## OH-terminated α-cristobalite SiO2(101) with 4.9 OH nm⁻² as single silanols, reaction O-ZrI3* + H2O → O-ZrI2(OH)* + HI (co-reactant's ligand exchange; following O-H* + ZrI4 → O-ZrI3* + HI; the grafted Zr is bonded to one O and one OH of the surface), cell area 1.63 nm²
r2SCAN+rVV10 results
position of the slab's highest filled level on the vacuum scale prior to the reaction step: -6.88 eV
lowest unoccupied orbital energy of the unreacted slab on the vacuum scale: -3.87 eV
change in outward dipole moment per cell from the initial surface to the transition state: -0.19 e Å

## RuO4 adsorption on fluorinated rutile-phase TiO2(110) (5.2 F_t and 5.2 F_br per nm²), non-dissociative adsorption, θ = 0.87 nm⁻²
rev-vdW-DF2//r2SCAN+rVV10 results
remark: not checked against measurements; depends on the slab's thickness; the surface is metastable, as it has a lower form
adsorption energy, negative when adsorption is favourable: -0.23 eV